We ran r²SCAN+rVV10 on C13H16N2O6S in P1 and found that its m_h* at 10° from [01−1] is 20 m_0 and its effective hole mass along a direction 15° from the a axis is 44 m_0.

When Na2GeOSe2 in Cmc21 is calculated with DFT-r2SCAN, the effective mass of holes in the a direction is 1.1 m_0, the hole eff. mass (b direction) is 1.7 m_0 and the effective mass of holes in the c direction is 1.9 m_0.

When Rb4Na2BiP in P-6m2 is calculated with r²SCAN+rVV10, the effective mass of holes in the a–b plane is 1.9 m_0 and the effective mass of holes in the c direction is 11 m_0.

When K4LaTb3Se8 in R-3m is calculated with r²SCAN+rVV10, the effective mass of holes in the a–b plane is 0.57 m_0 and the effective mass of holes in the c direction is 2.9 m_0.

We ran DFT-r2SCAN on LaAmZr2O7 in Imma and found that its effective mass of holes in the a direction is 2.0 m_0.

We ran DFT-r2SCAN on RbMnTiS3 in P-1 and found that its effective hole mass along a direction 13° from the a axis is 4.9 m_0 and its m_h at 13° to the (001) plane normal is 5.3 m_0.

We ran DFT-r2SCAN on KSH in P21/m and found that its hole eff. mass (b direction) is 1.7 m_0, its m_h* at 14° from [101] is 2.2 m_0 and its m_h* at 9° from [10−1] is 2.3 m_0.

When caesium iodate in Pmn21 is calculated with DFT-r2SCAN, the effective mass of holes in the c direction is 0.76 m_0, the effective mass of holes in the a direction is 1.2 m_0 and the hole eff. mass (b direction) is 1.5 m_0.

We ran DFT-r2SCAN on K4SnSb2F14 in P-1 and found that its effective mass of holes at 21° to the c-axis is 12 m_0 and its m_h* at 24° from [111] is 16 m_0.

When RbMnPuSe3 in P21/m is calculated with r²SCAN+rVV10, the hole eff. mass (b direction) is 0.45 m_0.

We ran r²SCAN+rVV10 on RbHg3Br7 in C2/m and found that its hole eff. mass (b direction) is 1.0 m_0, its m_h* at 7° from [10−1] is 1.5 m_0 and its m_h* at 26° from [101] is 6.7 m_0.

When Cs4NiP2S8 in P-1 is calculated with r²SCAN+rVV10, the effective hole mass along a direction 12° from the a axis is 13 m_0, the hole effective mass at 13° from the normal to the ac plane is 18 m_0 and the m_h at 9° to the (001) plane normal is 40 m_0.

When NdCuOTe in P4/nmm is calculated with DFT-r2SCAN, the effective mass of holes in the a–b plane is 0.43 m_0 and the effective mass of holes in the c direction is 2.8 m_0.

We ran r²SCAN+rVV10 on CsAgTe in P-6m2 and found that its effective mass of holes in the a–b plane is 0.28 m_0 and its effective mass of holes in the c direction is 6.6 m_0.

We ran r²SCAN+rVV10 on YAgNpS4 in Imma and found that its hole eff. mass (b direction) is 1.4 m_0, its effective mass of holes in the a direction is 11 m_0 and its effective mass of holes in the c direction is 17 m_0.

We ran r²SCAN+rVV10 on AmO2F2 in R-3m and found that its effective mass of holes in the a–b plane is 11 m_0.

When Ce3WN6 in Cmc21 is calculated with DFT-r2SCAN, the effective mass of holes in the c direction is 1.4 m_0, the hole eff. mass (b direction) is 4.3 m_0 and the effective mass of holes in the a direction is 9.8 m_0.

When Na2Rh2GeSe6 in C2/m is calculated with DFT-r2SCAN, the hole eff. mass (b direction) is 1.2 m_0, the hole effective mass at 3° from the a* axis is 1.4 m_0 and the effective mass of holes at 3° to the c-axis is 2.5 m_0.

When plutonium(III) bromide in C2/m is calculated with r²SCAN+rVV10, the hole eff. mass (b direction) is 4.2 m_0, the effective hole mass along a direction 44° from the a axis is 12 m_0 and the m_h at 44° to the (001) plane normal is 19 m_0.

We ran r²SCAN+rVV10 on LiPb2BiSe4 in P2/m and found that its m_h at 13° to the (001) plane normal is 0.38 m_0, its hole eff. mass (b direction) is 0.80 m_0 and its effective hole mass along a direction 13° from the a axis is 0.81 m_0.

We ran r²SCAN+U+rVV10 on Cs2MoI4Cl2 in P-1 and found that its m_h* at 21° from [1−10] is 0.60 m_0, its effective mass of holes at 13° to the c-axis is 4.3 m_0 and its m_h* at 24° from [11−1] is 10 m_0.

When NaCm(CO3)2 in Pmc21 is calculated with DFT-r2SCAN, the effective mass of holes in the a direction is 4.1 m_0 and the hole eff. mass (b direction) is 13 m_0.

When Zn2GaAsO6 in C2/c is calculated with DFT-r2SCAN, the hole effective mass at 13° from the a* axis is 1.6 m_0, the effective mass of holes at 13° to the c-axis is 9.7 m_0 and the hole eff. mass (b direction) is 10 m_0.

When CsPbCuS2 in P2/c is calculated with r²SCAN+rVV10, the effective mass of holes at 3° to the c-axis is 0.84 m_0, the hole eff. mass (b direction) is 0.92 m_0 and the hole effective mass at 3° from the a* axis is 34 m_0.